First-principles data

[r2SCAN on HSE06 geometries] 4H-SiC, As-for-Si substitution next to a vanadium-for-Si substitution, 4H polytype, charge +1, spin 1/2, on the hexagonal site of Si and the quasi-cubic site of Si, about Cs symmetry, nucleus: V with 4 C at 1.94 to 2.02 Å, part of the defect and with the most spin (remark: not checked against measurements): quadrupole coupling constant e²qQ/h for ⁵¹V = 6.30 MHz